PBE gives HfSe2 (P42/nmc) a volume of 24 Å³ per atom.